First-principles data

According to DFT-PBEsol, tetragonal PbLi₂GeTe₄ [I4̄2m] has a magnetic moment of 0.00 μ_B/atom.